formula, symmetry, functional, heat of formation [eV per atom]
WAu2, Immm, GGA-PBEsol, 0.46
BaTe3, C2/m, mBEEF, -1.02
CuAuIn, Imma, PET-OMat-S (machine-learned potential), -0.07
SnTeH2, R-3m, r2SCAN+rVV10, 0.44